Calculated properties

1. InGa2N3 (Cm), (010) surface, 15.0 Å film: PBE mean distance to the nearest neighbour 1.977 Å, distance between the film's outermost nuclei 13.44 Å, shortest distance between two atoms 1.867 Å
2. (100)-oriented PdSeS surface (Pca2₁), film 8.8 angstroms in thickness: PBE mean distance to the nearest neighbour 2.285 Å, distance between the film's outermost nuclei 7.557 Å, shortest distance between two atoms 2.231 Å
3. (112̄0)-oriented ZrSiC₂ surface (P6₃mc), film 4.9 angstroms in thickness: PBEsol (remark: doubtful: the cells may differ in a second way, such as a distortion that only some of them made, so their differences needn't come from the stated change) mean distance to the nearest neighbour 1.912 Å, shortest distance between two atoms 1.786 Å
4. (100)-oriented TiNbGeSi₃ surface (C2), film 8.4 angstroms in thickness: PBEsol mean distance to the nearest neighbour 2.566 Å, distance between the film's outermost nuclei 6.727 Å, shortest distance between two atoms 2.508 Å
5. (100)-oriented CoCuO₄ surface (Cmmm), film 9.1 angstroms in thickness: PBEsol mean distance to the nearest neighbour 1.820 Å, distance between the film's outermost nuclei 8.414 Å, shortest distance between two atoms 1.701 Å
6. Sn2SiGeS8, sheet: PBE mean distance to the nearest neighbour 2.414 Å, height between the outermost atoms 2.910 Å, lattice constant a 7.070 Å, lattice constant b 12.30 Å, mean distance from S to its 3 nearest neighbours 2.491 Å
7. LaFe2Ge2 (I4/mmm), (100) surface, 10.2 Å film: PBEsol (remark: doubtful) mean distance to the nearest neighbour 2.442 Å, distance between the film's outermost nuclei 8.515 Å, shortest distance between two atoms 2.245 Å
8. (112̄0)-oriented CsVBr₃ surface (P6₃/mmc), film 14.9 angstroms in thickness: PBEsol (remark: not the ground state) mean distance to the nearest neighbour 2.785 Å, distance between the film's outermost nuclei 14.55 Å, shortest distance between two atoms 2.553 Å
9. (112̄0)-oriented CdHgSSe surface (P3m1), film 8.4 angstroms in thickness: LDA mean distance to the nearest neighbour 2.492 Å, distance between the film's outermost nuclei 6.928 Å, shortest distance between two atoms 2.431 Å
10. SbBN2 (R3m), (11-20) surface, 5.8 Å film: PBEsol (remark: doubtful: the cells may differ in a second way, such as a distortion that only some of them made, so their differences needn't come from the stated change) mean distance to the nearest neighbour 1.685 Å, distance between the film's outermost nuclei 5.424 Å, shortest distance between two atoms 1.439 Å
11. Ta3NbC4 (P4/mmm), (110) surface, 6.7 Å film: PBE mean distance to the nearest neighbour 2.165 Å, distance between the film's outermost nuclei 4.691 Å, shortest distance between two atoms 2.092 Å
12. Sn₂Si₂S₄TeSe₃, two-dimensional crystal: PBE mean distance to the nearest neighbour 2.465 Å, height between the outermost atoms 3.262 Å, lattice constant a 7.097 Å, lattice constant b 12.85 Å, mean distance from Se to its 3 nearest neighbours 2.597 Å, mean distance from Te to its 3 nearest neighbours 2.826 Å
13. (110)-oriented zinc blende AlP surface, film 3.9 angstroms in thickness: r2SCAN mean distance to the nearest neighbour 2.278 Å, distance between the film's outermost nuclei 2.254 Å, shortest distance between two atoms 2.278 Å
14. ScTaGa2Si2 (C2), (100) surface, 8.9 Å film: PBE mean distance to the nearest neighbour 2.568 Å, distance between the film's outermost nuclei 7.796 Å, shortest distance between two atoms 2.427 Å
15. FeSe (P63/mmc), (10-10) surface, 9.7 Å film: PBEsol mean distance to the nearest neighbour 2.444 Å, distance between the film's outermost nuclei 8.619 Å, shortest distance between two atoms 2.403 Å
16. MoPt, slab model of the (001) surface, film thickness ca. 10 Å, Miller–Bravais indices {10-10} in the hexagonal parent, Ag substitution at the outermost Pt positions: LDA mean distance to the nearest neighbour 2.686 Å, distance from a replaced site to the nearest atom of the rest of the film 2.792 Å
17. (112̄0)-oriented ZrWTi₂C₄ surface (R3̄m), film 7.8 angstroms in thickness: PBEsol mean distance to the nearest neighbour 2.089 Å, distance between the film's outermost nuclei 6.333 Å, shortest distance between two atoms 2.003 Å
18. (010)-oriented AuLiTe₄ surface (P2/c), film 8.8 angstroms in thickness: PBEsol mean distance to the nearest neighbour 2.676 Å, distance between the film's outermost nuclei 7.804 Å, shortest distance between two atoms 2.652 Å
19. ordered In₀.₅Ga₀.₅Se (P3m1), two-dimensional crystal, 3-layer-thick film: r2SCAN+D3(BJ) mean distance to the nearest neighbour 2.555 Å, height between the outermost atoms 21.63 Å, mean spacing of the layers 8.279 Å
20. (100)-oriented epsilon-Cu₃Sn surface (Pmmn), film 8.5 angstroms in thickness: PBEsol mean distance to the nearest neighbour 2.607 Å, distance between the film's outermost nuclei 6.775 Å, shortest distance between two atoms 2.566 Å
21. (001)-oriented beta-InGaO₃ surface, film 11.9 angstroms in thickness: PBE mean distance to the nearest neighbour 1.915 Å, distance between the film's outermost nuclei 10.94 Å, shortest distance between two atoms 1.834 Å
22. (100)-oriented In₃PAs₂ surface (I4̄m2), film 6.4 angstroms in thickness: r2SCAN mean distance to the nearest neighbour 2.592 Å, distance between the film's outermost nuclei 4.819 Å, shortest distance between two atoms 2.538 Å
23. (100)-oriented RuB₂ surface (Pmmn), film 10.0 angstroms in thickness: r2SCAN mean distance to the nearest neighbour 1.898 Å, distance between the film's outermost nuclei 8.467 Å, shortest distance between two atoms 1.710 Å
24. CoCu4 (C2/m), (100) surface, 7.3 Å film: PBEsol mean distance to the nearest neighbour 2.458 Å, distance between the film's outermost nuclei 6.396 Å, shortest distance between two atoms 2.446 Å